DFT results

Mn3Fe5O12 (space group P1) | r2SCAN+U | DOS effective mass md* of the conduction band: 9.8 m_0 | CB effective density of states at room temperature: 7.7e+20 per cm³ | E(next same-spin CB) − E(lowest CB): 0.04 eV | effective hole mass: 33 m_0 | valence-band density-of-states effective mass: 12 m_0 | effective density of states in the valence band at room temperature: 1e+21 per cm³
RbFeNbS3 (space group P21/m) | r²SCAN | DOS effective mass md* of the conduction band: 1.7 m_0 | CB effective density of states at room temperature: 5.6e+19 per cm³ | E(next same-spin CB) − E(lowest CB): 0.16 eV | effective hole mass: 0.78 m_0 | valence-band density-of-states effective mass: 2.0 m_0 | effective density of states in the valence band at room temperature: 6.9e+19 per cm³
C10H12AgN3O6 (space group P-1) | r2SCAN+rVV10 | DOS effective mass md* of the conduction band: 5.4 m_0 | CB effective density of states at room temperature: 3.1e+20 per cm³ | energy of the next conduction band above the lowest one: 0.12 eV | effective hole mass: 29 m_0 | valence-band density-of-states effective mass: 12 m_0 | effective density of states in the valence band at room temperature: 1e+21 per cm³
KLiCdS2 (space group P3m1) | r²SCAN | DOS effective mass md* of the conduction band: 0.26 m_0 | CB effective density of states at room temperature: 3.3e+18 per cm³ | energy of the next conduction band above the lowest one: 2.66 eV | effective hole mass: 1.6 m_0 | valence-band density-of-states effective mass: 2.9 m_0 | effective density of states in the valence band at room temperature: 1.2e+20 per cm³
Li3Sc3GeS8 (space group R-3m) | r²SCAN | DOS effective mass md* of the conduction band: 0.32 m_0 | CB effective density of states at room temperature: 4.5e+18 per cm³ | energy of the next conduction band above the lowest one: 1.69 eV | effective hole mass: 0.73 m_0 | valence-band density-of-states effective mass: 2.3 m_0 | effective density of states in the valence band at room temperature: 9e+19 per cm³
LaAg3S3 (space group R-3) | r²SCAN | DOS effective mass md* of the conduction band: 0.29 m_0 | CB effective density of states at room temperature: 3.9e+18 per cm³ | energy of the next conduction band above the lowest one: 1.24 eV | effective hole mass: 1.3 m_0 | valence-band density-of-states effective mass: 3.0 m_0 | effective density of states in the valence band at room temperature: 1.3e+20 per cm³
CsGdZnTe3 (space group Cmcm) | r2SCAN+rVV10 | DOS effective mass md* of the conduction band: 3.0 m_0 | CB effective density of states at room temperature: 1.3e+20 per cm³ | E(next same-spin CB) − E(lowest CB): 0.00 eV | effective hole mass: 0.51 m_0 | valence-band density-of-states effective mass: 0.86 m_0 | effective density of states in the valence band at room temperature: 2e+19 per cm³
LiCuNb2O6 (space group R3) | r²SCAN | DOS effective mass md* of the conduction band: 7.3 m_0 | CB effective density of states at room temperature: 5e+20 per cm³ | energy of the next conduction band above the lowest one: 0.00 eV | effective hole mass: 5.5 m_0 | valence-band density-of-states effective mass: 17 m_0 | effective density of states in the valence band at room temperature: 1.7e+21 per cm³
Rb2NbO2F3 (space group Pnma) | r²SCAN | DOS effective mass md* of the conduction band: 6.9 m_0 | CB effective density of states at room temperature: 4.5e+20 per cm³ | energy of the next conduction band above the lowest one: 0.00 eV | effective hole mass: 8.4 m_0 | valence-band density-of-states effective mass: 14 m_0 | effective density of states in the valence band at room temperature: 1.3e+21 per cm³
Mg3Sc2UN6 (space group C2/m) | r²SCAN | DOS effective mass md* of the conduction band: 4.3 m_0 | CB effective density of states at room temperature: 2.3e+20 per cm³ | energy of the next conduction band above the lowest one: 0.61 eV | effective hole mass: 1.9 m_0 | valence-band density-of-states effective mass: 3.6 m_0 | effective density of states in the valence band at room temperature: 1.7e+20 per cm³
SmHoBr3 (space group C2/m) | r2SCAN+rVV10 | DOS effective mass md* of the conduction band: 3.3 m_0 | CB effective density of states at room temperature: 1.5e+20 per cm³ | energy of the next conduction band above the lowest one: 0.04 eV | effective hole mass: 3.0 m_0 | valence-band density-of-states effective mass: 6.3 m_0 | effective density of states in the valence band at room temperature: 4e+20 per cm³
FePaMoO6 (space group P-31c) | r2SCAN+U | DOS effective mass md* of the conduction band: 0.74 m_0 | CB effective density of states at room temperature: 1.6e+19 per cm³ | E(next same-spin CB) − E(lowest CB): 0.32 eV | separation between the spin-up and spin-down conduction band minima: 1.13 eV | effective hole mass: 1.6 m_0 | valence-band density-of-states effective mass: 1.7 m_0
CsRbBeBr4 (space group P2_1/m) | r2SCAN+rVV10 | DOS effective mass md* of the conduction band: 0.34 m_0 | CB effective density of states at room temperature: 5.1e+18 per cm³ | energy of the next conduction band above the lowest one: 1.00 eV | effective hole mass: 1.8 m_0 | valence-band density-of-states effective mass: 5.4 m_0 | effective density of states in the valence band at room temperature: 3.1e+20 per cm³
Ag3PoF7 (space group Cm) | r²SCAN | DOS effective mass md* of the conduction band: 2.8 m_0 | CB effective density of states at room temperature: 1.2e+20 per cm³ | energy of the next conduction band above the lowest one: 1.76 eV | effective hole mass: 9.3 m_0 | valence-band density-of-states effective mass: 20 m_0 | effective density of states in the valence band at room temperature: 2.3e+21 per cm³
Na2CuH3 (space group Cmce) | r²SCAN | DOS effective mass md* of the conduction band: 2.9 m_0 | CB effective density of states at room temperature: 1.2e+20 per cm³ | energy of the next conduction band above the lowest one: 0.00 eV | effective hole mass: 1.1 m_0 | valence-band density-of-states effective mass: 1.7 m_0 | effective density of states in the valence band at room temperature: 5.5e+19 per cm³
Cs2Cu2P6O18·8H2O (space group P-1) | r²SCAN | DOS effective mass md* of the conduction band: 6.2 m_0 | CB effective density of states at room temperature: 3.8e+20 per cm³ | E(next same-spin CB) − E(lowest CB): 0.02 eV | separation between the spin-up and spin-down conduction band minima: 3.10 eV | valence-band density-of-states effective mass: 11 m_0 | effective density of states in the valence band at room temperature: 9.3e+20 per cm³